Computed values

Crystal	Functional	Remark	Result
iron-nickel-boron-carbon glass (68 at.% Fe, 12 at.% Ni, 12 at.% B and 8 at.% C)	r2SCAN	a learned potential made the glass	isochoric specific heat capacity from harmonic phonons at 100 K 0.237 J g⁻¹ K⁻¹; isochoric specific heat capacity from harmonic phonons at 150 K 0.336 J g⁻¹ K⁻¹; isochoric specific heat capacity from harmonic phonons at 200 K 0.395 J g⁻¹ K⁻¹; isochoric specific heat capacity from harmonic phonons at 250 K 0.432 J g⁻¹ K⁻¹; isochoric specific heat capacity from harmonic phonons at 300 K 0.457 J g⁻¹ K⁻¹; isochoric specific heat capacity from harmonic phonons at 400 K 0.484 J g⁻¹ K⁻¹
amorphous Si$_{21.5}$Al$_{8.4}$B$_{8.4}$O$_{48}$N$_{13.6}$	r2SCAN+rVV10	a learned potential made the glass	isochoric specific heat capacity from harmonic phonons at 500 K 1.02 J g⁻¹ K⁻¹; isochoric specific heat capacity from harmonic phonons at 600 K 1.09 J g⁻¹ K⁻¹
amorphous Ge37Ga6Te57	r2SCAN+rVV10	a learned potential made the glass	isochoric specific heat capacity from harmonic phonons at 500 K 0.238 J g⁻¹ K⁻¹; isochoric specific heat capacity from harmonic phonons at 600 K 0.238 J g⁻¹ K⁻¹
amorphous indium-arsenic-sulfur (7 at.% In, 23 at.% As and 70 at.% S)	r2SCAN+rVV10	a learned potential made the glass	isochoric specific heat capacity from harmonic phonons at 100 K 0.291 J g⁻¹ K⁻¹; isochoric specific heat capacity from harmonic phonons at 150 K 0.372 J g⁻¹ K⁻¹; isochoric specific heat capacity from harmonic phonons at 200 K 0.421 J g⁻¹ K⁻¹; isochoric specific heat capacity from harmonic phonons at 250 K 0.451 J g⁻¹ K⁻¹; isochoric specific heat capacity from harmonic phonons at 300 K 0.470 J g⁻¹ K⁻¹; isochoric specific heat capacity from harmonic phonons at 400 K 0.491 J g⁻¹ K⁻¹
amorphous Si$_{25.4}$Ca$_{7.5}$B$_{4.5}$O$_{57.6}$N$_5$	r2SCAN+rVV10	a learned potential made the glass	isochoric specific heat capacity from harmonic phonons at 100 K 0.276 J g⁻¹ K⁻¹; isochoric specific heat capacity from harmonic phonons at 150 K 0.427 J g⁻¹ K⁻¹; isochoric specific heat capacity from harmonic phonons at 200 K 0.551 J g⁻¹ K⁻¹; isochoric specific heat capacity from harmonic phonons at 250 K 0.655 J g⁻¹ K⁻¹; isochoric specific heat capacity from harmonic phonons at 300 K 0.741 J g⁻¹ K⁻¹; isochoric specific heat capacity from harmonic phonons at 400 K 0.872 J g⁻¹ K⁻¹
amorphous Sn-Ga-In-Zn-O (cation ratio Sn:Ga:In:Zn = 52:27:11:10)	r2SCAN+rVV10	a learned potential made the glass	isochoric specific heat capacity from harmonic phonons at 100 K 0.170 J g⁻¹ K⁻¹; isochoric specific heat capacity from harmonic phonons at 150 K 0.253 J g⁻¹ K⁻¹; isochoric specific heat capacity from harmonic phonons at 200 K 0.318 J g⁻¹ K⁻¹; isochoric specific heat capacity from harmonic phonons at 250 K 0.367 J g⁻¹ K⁻¹; isochoric specific heat capacity from harmonic phonons at 300 K 0.403 J g⁻¹ K⁻¹; isochoric specific heat capacity from harmonic phonons at 400 K 0.449 J g⁻¹ K⁻¹
amorphous C93H7 at 2.508 g/cm³	r2SCAN+rVV10	a learned potential made the glass	isochoric specific heat capacity from harmonic phonons at 500 K 1.30 J g⁻¹ K⁻¹; isochoric specific heat capacity from harmonic phonons at 600 K 1.49 J g⁻¹ K⁻¹
amorphous Hf$_{28.2}$Al$_{12.1}$O$_{29.8}$N$_{29.8}$	r2SCAN+rVV10	a learned potential made the glass	isochoric specific heat capacity from harmonic phonons at 100 K 0.116 J g⁻¹ K⁻¹; isochoric specific heat capacity from harmonic phonons at 150 K 0.173 J g⁻¹ K⁻¹; isochoric specific heat capacity from harmonic phonons at 200 K 0.221 J g⁻¹ K⁻¹; isochoric specific heat capacity from harmonic phonons at 250 K 0.259 J g⁻¹ K⁻¹; isochoric specific heat capacity from harmonic phonons at 300 K 0.288 J g⁻¹ K⁻¹; isochoric specific heat capacity from harmonic phonons at 400 K 0.326 J g⁻¹ K⁻¹
amorphous Si50Ca40P10 oxide	r2SCAN+rVV10	a learned potential made the glass	isochoric specific heat capacity from harmonic phonons at 100 K 0.292 J g⁻¹ K⁻¹; isochoric specific heat capacity from harmonic phonons at 150 K 0.443 J g⁻¹ K⁻¹; isochoric specific heat capacity from harmonic phonons at 200 K 0.561 J g⁻¹ K⁻¹; isochoric specific heat capacity from harmonic phonons at 250 K 0.654 J g⁻¹ K⁻¹; isochoric specific heat capacity from harmonic phonons at 300 K 0.730 J g⁻¹ K⁻¹; isochoric specific heat capacity from harmonic phonons at 400 K 0.840 J g⁻¹ K⁻¹
amorphous B$_{21.9}$Si$_{19.5}$O$_{32.2}$N$_{26.4}$	r2SCAN+rVV10	a learned potential made the glass	isochoric specific heat capacity from harmonic phonons at 500 K 1.09 J g⁻¹ K⁻¹; isochoric specific heat capacity from harmonic phonons at 600 K 1.18 J g⁻¹ K⁻¹
iron-silicon-boron-phosphorus glass (67 at.% Fe, 10 at.% Si, 5 at.% B and 18 at.% P)	r2SCAN	a learned potential made the glass	isochoric specific heat capacity from harmonic phonons at 100 K 0.251 J g⁻¹ K⁻¹; isochoric specific heat capacity from harmonic phonons at 150 K 0.355 J g⁻¹ K⁻¹; isochoric specific heat capacity from harmonic phonons at 200 K 0.416 J g⁻¹ K⁻¹; isochoric specific heat capacity from harmonic phonons at 250 K 0.452 J g⁻¹ K⁻¹; isochoric specific heat capacity from harmonic phonons at 300 K 0.475 J g⁻¹ K⁻¹; isochoric specific heat capacity from harmonic phonons at 400 K 0.500 J g⁻¹ K⁻¹
amorphous (Ti$_{0.55}$Hf$_{0.45}$)O$_2$	r2SCAN+rVV10	a learned potential made the glass	isochoric specific heat capacity from harmonic phonons at 100 K 0.151 J g⁻¹ K⁻¹; isochoric specific heat capacity from harmonic phonons at 150 K 0.237 J g⁻¹ K⁻¹; isochoric specific heat capacity from harmonic phonons at 200 K 0.306 J g⁻¹ K⁻¹; isochoric specific heat capacity from harmonic phonons at 250 K 0.358 J g⁻¹ K⁻¹; isochoric specific heat capacity from harmonic phonons at 300 K 0.397 J g⁻¹ K⁻¹; isochoric specific heat capacity from harmonic phonons at 400 K 0.447 J g⁻¹ K⁻¹
iron-silicon-boron glass (77 at.% Fe, 7 at.% Si and 16 at.% B)	r2SCAN	a learned potential made the glass	isochoric specific heat capacity from harmonic phonons at 500 K 0.504 J g⁻¹ K⁻¹; isochoric specific heat capacity from harmonic phonons at 600 K 0.513 J g⁻¹ K⁻¹
amorphous In-Al-W-Zn-O (cation ratio In:Al:W:Zn = 54:25:12:9)	r2SCAN+rVV10	a learned potential made the glass	isochoric specific heat capacity from harmonic phonons at 100 K 0.173 J g⁻¹ K⁻¹; isochoric specific heat capacity from harmonic phonons at 150 K 0.252 J g⁻¹ K⁻¹; isochoric specific heat capacity from harmonic phonons at 200 K 0.315 J g⁻¹ K⁻¹; isochoric specific heat capacity from harmonic phonons at 250 K 0.364 J g⁻¹ K⁻¹; isochoric specific heat capacity from harmonic phonons at 300 K 0.399 J g⁻¹ K⁻¹; isochoric specific heat capacity from harmonic phonons at 400 K 0.447 J g⁻¹ K⁻¹
amorphous B-Si-P-O (cation ratio B:Si:P = 45:32:23)	r2SCAN+rVV10	a learned potential made the glass; the cells have voids	isochoric specific heat capacity from harmonic phonons at 500 K 1.05 J g⁻¹ K⁻¹; isochoric specific heat capacity from harmonic phonons at 600 K 1.13 J g⁻¹ K⁻¹
amorphous Zr-Ta-Ti-Al-O (cation ratio Zr:Ta:Ti:Al = 50:19:17:14)	r2SCAN+rVV10	a learned potential made the glass	isochoric specific heat capacity from harmonic phonons at 100 K 0.168 J g⁻¹ K⁻¹; isochoric specific heat capacity from harmonic phonons at 150 K 0.266 J g⁻¹ K⁻¹; isochoric specific heat capacity from harmonic phonons at 200 K 0.344 J g⁻¹ K⁻¹; isochoric specific heat capacity from harmonic phonons at 250 K 0.402 J g⁻¹ K⁻¹; isochoric specific heat capacity from harmonic phonons at 300 K 0.446 J g⁻¹ K⁻¹; isochoric specific heat capacity from harmonic phonons at 400 K 0.502 J g⁻¹ K⁻¹